Computed values

When RaFe2AsP [I4mm, tetragonal] is calculated with GGA-PBE, the total magnetic moment per atom is 0.00 μB/atom.
We ran r²SCAN on RaSrB2O5 [P4/nbm, tetragonal] and found that its total magnetic moment per atom is 0.00 μB/atom.
We ran r²SCAN on Mn2Ni3Ge [P4/mmm] and found that its total magnetic moment per atom is 1.58 μB/atom.
We ran r²SCAN+U on Fe2TeO6 [P42/mnm, tetragonal] and found that its total magnetic moment per atom is 0.00 μB/atom.
When Li2ThO3 [Immm] is calculated with r²SCAN, the total magnetic moment per atom is 0.00 μB/atom.
We ran r²SCAN on MnNiAl [P4/mmm, tetragonal] and found that its total magnetic moment per atom is 0.00 μB/atom.
We ran GGA-PBE on Sr2Mn3FeAs4 [P3m1, trigonal] and found that its total magnetic moment per atom is 0.10 μB/atom.
We ran GGA-PBE on LaMnSbO [P4/nmm, tetragonal] and found that its total magnetic moment per atom is 0.00 μB/atom.
When Ra4Sb2O [I4mm, tetragonal] is calculated with r²SCAN+rVV10, the total magnetic moment per atom is 0.00 μB/atom.
When CrVO3 [P63/mmc, hexagonal] is calculated with r²SCAN+U, the total magnetic moment per atom is 1.00 μB/atom.
When CaYMn2Si2 [P4mm, tetragonal] is calculated with r²SCAN, the total magnetic moment per atom is 0.00 μB/atom.
We ran r²SCAN on Y2CBr [P63/mmc, hexagonal] and found that its total magnetic moment per atom is 0.00 μB/atom.
When SrFe2As2 [I4/mmm, tetragonal] is calculated with r²SCAN, the total magnetic moment per atom is 0.00 μB/atom.
When Mn4Ru2PbTe2 [I4/mmm, tetragonal] is calculated with r²SCAN, the total magnetic moment per atom is 0.00 μB/atom.
When Sc2CBr [R3m, rhombohedral] is calculated with r²SCAN, the total magnetic moment per atom is 0.12 μB/atom.
We ran r²SCAN on beta-Li3Sb and found that its total magnetic moment per atom is 0.00 μB/atom.
When B2 ScRu [Pm-3m, cubic] is calculated with GGA-PBEsol, the total magnetic moment per atom is 0.00 μB/atom.
We ran r²SCAN on ThOs3P2 [P6/mmm, hexagonal] and found that its total magnetic moment per atom is 0.00 μB/atom.
Experiment gives Mn2CoAl (inverse Heusler, F-43m) a saturation moment per atom of 0.487 μB (arc-melted). We ran r²SCAN on Mn2CoAl [Fm-3m, cubic] and found that its total magnetic moment per atom is 2.07 μB/atom.
We ran r²SCAN on MnCo4Be [P4/nmm, tetragonal] and found that its total magnetic moment per atom is 1.52 μB/atom.
Experiment gives MnP (B31, Pnma) a saturation moment per atom of 0.6 μB (2S per Mn from saturation magnetization). We ran r²SCAN on MnP [Fm-3m, cubic] (remark: the magnetic order is undecided) and found that its total magnetic moment per atom is 1.94 μB/atom.
We ran r²SCAN+U on rhombohedral FeF3 and found that its total magnetic moment per atom is 0.00 μB/atom.
When MnTi2Cl6 [C2/c, monoclinic] is calculated with r²SCAN+U, the total magnetic moment per atom is 0.00 μB/atom.
When Mn7NiSn [P3m1] is calculated with r²SCAN, the total magnetic moment per atom is 0.00 μB/atom.
When rock-salt LiCl [Fm-3m] is calculated with r²SCAN, the total magnetic moment per atom is 0.00 μB/atom.
We ran r²SCAN+rVV10 on LiCa4Sb3O [I4/mcm, tetragonal] and found that its total magnetic moment per atom is 0.00 μB/atom.
Measurements on MnNiSb (F-43m) find a saturation moment per atom of 1.3 μB (C1b). We ran r²SCAN on half-Heusler MnNiSb and found that its total magnetic moment per atom is 1.35 μB/atom.
When La2NiO4 [I4/mmm] is calculated with r²SCAN, the total magnetic moment per atom is 0.00 μB/atom.
When MnFe4Co5 [P4/mmm, tetragonal] is calculated with r²SCAN, the total magnetic moment per atom is 2.38 μB/atom.
We ran GGA-PBE on BaAc2O4 [I-42d, tetragonal] and found that its total magnetic moment per atom is 0.00 μB/atom.
We ran r²SCAN+U on beta-NaFeO2-type LiFeO2 and found that its total magnetic moment per atom is 0.00 μB/atom.
We ran r²SCAN on Sr2CoO3 [P42/mcm] (remark: the magnetic order is undecided) and found that its total magnetic moment per atom is 0.00 μB/atom.